| crystal | space group | method | result | expt. |
|---|---|---|---|---|
| Sr2GaHf2N5 (strontium gallium hafnium nitride) | P3m1 | r2SCAN meta-GGA | calculated density 8.11 g/cm3; energy relative to competing phases 62 meV/atom; atomization energy per atom 5.67 eV/atom | - |
| LiBeSi (lithium beryllium silicide) | P4/nmm | r2SCAN meta-GGA | calculated density 1.80 g/cm3; atomization energy per atom 3.36 eV/atom; N(EF) 0.244 per eV per atom | - |
| Sr4SbAsO | I4mm | r2SCAN+rVV10 | calculated density 4.62 g/cm3; energy relative to competing phases -1 meV/atom; atomization energy per atom 4.22 eV/atom | - |
| CuAlSn2P4 | I-4 | r2SCAN+rVV10 | calculated density 4.30 g/cm3; energy relative to competing phases -1 meV/atom; atomization energy per atom 3.90 eV/atom | - |
| TiMoAl6 | P4/mmm | r2SCAN meta-GGA | calculated density 4.19 g/cm3; energy relative to competing phases -1 meV/atom; atomization energy per atom 4.38 eV/atom; N(EF) 0.22 per eV per atom | - |
| RbTaOCl4 | P4 | r2SCAN+rVV10 | calculated density 3.83 g/cm3; energy relative to competing phases 35 meV/atom; atomization energy per atom 4.63 eV/atom | - |
| LaGeH | Cmcm | r2SCAN meta-GGA | calculated density 6.35 g/cm3; energy relative to competing phases -104 meV/atom; atomization energy per atom 4.28 eV/atom; N(EF) 0.17 per eV per atom | - |
| Pd2CuAgH2 (palladium copper silver hydride) | Cmmm | r2SCAN meta-GGA | calculated density 9.97 g/cm3; energy relative to competing phases 36 meV/atom; atomization energy per atom 3.33 eV/atom; N(EF) 0.16 per eV per atom | - |
| intermetallic HfTaNb4 | Pm | r2SCAN meta-GGA | calculated density 10.85 g/cm3; energy relative to competing phases 46 meV/atom; N(EF) 1.41 per eV per atom | - |
| LaMgCuSb2 (lanthanum magnesium copper antimonide) | P3m1 | r2SCAN meta-GGA | calculated density 5.78 g/cm3; energy relative to competing phases 65 meV/atom; atomization energy per atom 3.68 eV/atom | - |
| ordered GeTe0.5Se0.5 | R3m | r2SCAN+D4 | calculated density 5.53 g/cm3 | - |
| intermetallic YbCd2 | P6/mmm | r2SCAN meta-GGA | calculated density 8.93 g/cm3; energy relative to competing phases -30 meV/atom; atomization energy per atom 1.75 eV/atom; N(EF) 0.90 per eV per atom | - |
| Ho2SbTe | P-6m2 | r2SCAN+rVV10 | calculated density 8.18 g/cm3; energy relative to competing phases 37 meV/atom; N(EF) 0.35 per eV per atom | - |
| RbGaO2 | I-42d | r2SCAN meta-GGA | calculated density 4.76 g/cm3 | - |
| K2Hf2P3F | R-3m | r2SCAN meta-GGA | calculated density 5.35 g/cm3; atomization energy per atom 4.76 eV/atom; N(EF) 0.09 per eV per atom | - |
| PaS | Fm-3m | r2SCAN meta-GGA | calculated density 10.40 g/cm3; energy relative to competing phases -83 meV/atom; atomization energy per atom 6.40 eV/atom; N(EF) 1.92 per eV per atom | - |
| intermetallic CaPt2Zn2 | I4/mmm | DFT (PBEsol) | calculated density 10.21 g/cm3; N(EF) 0.36 per eV per atom | - |
| alpha-thorium(IV) chloride | - | r2SCAN+rVV10 | calculated density 4.71 g/cm3; energy relative to competing phases -365 meV/atom; atomization energy per atom 4.93 eV/atom | density = 4.64 g/cm³ (tetragonal); ThCl4 (I41/amd): cohesive energy = 4.75 eV per atom (heats of formation) |
| intermetallic ThCo2Be2 | I4/mmm | DFT (PBEsol) | calculated density 9.25 g/cm3; N(EF) 0.46 per eV per atom | - |
| LaNiZnSi2 (lanthanum nickel zinc silicide) | I-4m2 | r2SCAN meta-GGA | calculated density 6.20 g/cm3; energy relative to competing phases 19 meV/atom; atomization energy per atom 4.54 eV/atom; N(EF) 0.29 per eV per atom | - |
| intermetallic CaMgPb2 | Fm-3m | r2SCAN meta-GGA | calculated density 7.19 g/cm3; energy relative to competing phases 88 meV/atom; atomization energy per atom 2.72 eV/atom; N(EF) 0.38 per eV per atom | - |
| Ge2TeI2 | R-3m | r2SCAN+rVV10 | calculated density 5.51 g/cm3; energy relative to competing phases 34 meV/atom; atomization energy per atom 2.88 eV/atom | - |
| LiGaGe (lithium gallium germanide) | P6_3mc | r2SCAN+rVV10 | calculated density 4.90 g/cm3; energy relative to competing phases 5 meV/atom; atomization energy per atom 3.22 eV/atom | density = 4.84 g/cm³ (hexagonal, from lattice constants) |
| GaGeP | Pmn2_1 | r2SCAN meta-GGA | calculated density 4.55 g/cm3; energy relative to competing phases 22 meV/atom; atomization energy per atom 3.70 eV/atom | - |